Simulation summary

Dy5Mo2O12 (C2); r²SCAN+U; total magnetic moment μ_tot excluding 4f electrons: 0.00 μB per formula unit
CsHoCoSe3 (Cmcm); r²SCAN+rVV10; total magnetic moment μ_tot excluding 4f electrons: 0.00 μB per formula unit
IrTb₆Br₁₀ (P1̄, no. 2); r²SCAN+rVV10; total magnetic moment μ_tot excluding 4f electrons: 1 μB per formula unit; magnetization μ₀M without 4f moments: 0.022 T
Ni₁₃Pr₃B₂ (P6/mmm, no. 191); DFT (r2SCAN); total magnetic moment μ_tot excluding 4f electrons: 0.00 μB per formula unit
B2 CdPr; DFT (r2SCAN); total magnetic moment μ_tot excluding 4f electrons: 0.51 μB per formula unit; magnetization μ₀M without 4f moments: 0.10 T; P(EF) in % without 4f magnetic moments: 31
CoDyC (P4₂/mmc, no. 131); DFT (r2SCAN); total magnetic moment μ_tot excluding 4f electrons: 0.00 μB per formula unit
PuErBa₂O₆ (C2/m, no. 12); DFT (r2SCAN); total magnetic moment μ_tot excluding 4f electrons: 0.00 μB per formula unit
GaCoNd₃S₇ (P6₃, no. 173); DFT (r2SCAN); total magnetic moment μ_tot excluding 4f electrons: 0.00 μB per formula unit
PaFe₂DyO₈ (I4̄m2, no. 119); r²SCAN+U; total magnetic moment μ_tot excluding 4f electrons: 0.00 μB per formula unit
Co₂Pm₅O₁₂ (C2/m, no. 12); r²SCAN+U (remark: 4f levels left out); total magnetic moment μ_tot excluding 4f electrons: 3 μB per formula unit; magnetization μ₀M without 4f moments: 0.14 T; P(EF) in % without 4f magnetic moments: -100
Nd3CoAlS7 (P63); DFT (r2SCAN); total magnetic moment μ_tot excluding 4f electrons: 0.00 μB per formula unit
Mo₂Dy₂O₇ (I4₁/a, no. 88); r²SCAN+U; total magnetic moment μ_tot excluding 4f electrons: 4 μB per formula unit; magnetization μ₀M without 4f moments: 0.34 T
Au₂Ho₇Te₂ (C2/m, no. 12); DFT (r2SCAN); total magnetic moment μ_tot excluding 4f electrons: 1.02 μB per formula unit; magnetization μ₀M without 4f moments: 0.040 T; P(EF) in % without 4f magnetic moments: 8
NdMg2Ni9 (R-3m); DFT (r2SCAN); total magnetic moment μ_tot excluding 4f electrons: 3.24 μB per formula unit; magnetization μ₀M without 4f moments: 0.24 T; P(EF) in % without 4f magnetic moments: -51
double perovskite RuTbSr₂O₆; DFT (r2SCAN); total magnetic moment μ_tot excluding 4f electrons: 0.00 μB per formula unit
double perovskite MnNiNd₂O₆; r²SCAN+U; total magnetic moment μ_tot excluding 4f electrons: 5 μB per formula unit; magnetization μ₀M without 4f moments: 0.51 T
orthorhombic Er₅Si₄; DFT (r2SCAN); total magnetic moment μ_tot excluding 4f electrons: 1.07 μB per formula unit; magnetization μ₀M without 4f moments: 0.062 T; P(EF) in % without 4f magnetic moments: 19
NpAcTmO₆ (P3̄1c, no. 163); DFT (r2SCAN); total magnetic moment μ_tot excluding 4f electrons: 1 μB per formula unit; magnetization μ₀M without 4f moments: 0.079 T
Fe₂TmGe₂ (I4/mmm, no. 139); DFT (r2SCAN); total magnetic moment μ_tot excluding 4f electrons: 5.26 μB per formula unit; magnetization μ₀M without 4f moments: 0.75 T; P(EF) in % without 4f magnetic moments: -3
PuTb₆O₁₂ (R3̄, no. 148); DFT (r2SCAN); total magnetic moment μ_tot excluding 4f electrons: 2 μB per formula unit; magnetization μ₀M without 4f moments: 0.087 T
MnNdO₄ (I4₁/amd, no. 141); r²SCAN+U; total magnetic moment μ_tot excluding 4f electrons: 0.00 μB per formula unit
Tm₂CuS₂O₁₄Te₂ (P1̄, no. 2); r²SCAN+U; total magnetic moment μ_tot excluding 4f electrons: 0.00 μB per formula unit
PaDy₃Cs₃S₈ (R3̄m, no. 166); r²SCAN+rVV10; total magnetic moment μ_tot excluding 4f electrons: 0.00 μB per formula unit
NpPrLi₂O₂Se₂ (P4mm, no. 99); DFT (r2SCAN); total magnetic moment μ_tot excluding 4f electrons: 0.00 μB per formula unit
AuNi₄Tb (F4̄3m, no. 216); DFT (r2SCAN); total magnetic moment μ_tot excluding 4f electrons: 1.39 μB per formula unit; magnetization μ₀M without 4f moments: 0.20 T; P(EF) in % without 4f magnetic moments: -71
Tm4Os7Ge6 (Im-3m); DFT (r2SCAN); total magnetic moment μ_tot excluding 4f electrons: 0.97 μB per formula unit; magnetization μ₀M without 4f moments: 0.040 T; P(EF) in % without 4f magnetic moments: -18
Nd₂LiSi₂ (P4/mbm, no. 127); DFT (r2SCAN); total magnetic moment μ_tot excluding 4f electrons: 0.86 μB per formula unit; magnetization μ₀M without 4f moments: 0.083 T; P(EF) in % without 4f magnetic moments: -32
Rb2PrUS4 (P2/m); r²SCAN+rVV10 (remark: 4f levels left out); total magnetic moment μ_tot excluding 4f electrons: 3 μB per formula unit; magnetization μ₀M without 4f moments: 0.15 T; P(EF) in % without 4f magnetic moments: 99
Co₄NdB₄ (P4₂/n, no. 86); DFT (r2SCAN); total magnetic moment μ_tot excluding 4f electrons: 0.00 μB per formula unit
Ga₆Fe₆Tm (Immm, no. 71); DFT (r2SCAN); total magnetic moment μ_tot excluding 4f electrons: 13.04 μB per formula unit; magnetization μ₀M without 4f moments: 0.83 T; P(EF) in % without 4f magnetic moments: 51
Zn₂PuNdSb₂O₂ (P4mm, no. 99); DFT (r2SCAN); total magnetic moment μ_tot excluding 4f electrons: 0.00 μB per formula unit
CuNd₂O₄ (Cmce, no. 64); DFT (r2SCAN); total magnetic moment μ_tot excluding 4f electrons: 0.00 μB per formula unit